Computed values

Formula, Case, Method, Remark, ¹⁷O quadrupole coupling C_Q (eQV_zz/h) [MHz]
low-density a-InGaZnO4 (ρ = 5.24 g/cm³), "O atom (bonded to 2 In and 1 Zn; 3.55 Å from the defect) at an O vacancy holding two H (charge 0; as two H on metals; the missing O was bonded to 2 In and 2 Zn; nearest metals In at 1.9 Å, In at 2.2 Å, Zn at 2.3 Å, Zn at 2.3 Å and Ga at 3.4 Å)", HSE06 on r2SCAN geometries, such values missed their lab check; a learned potential made the glass, 5.38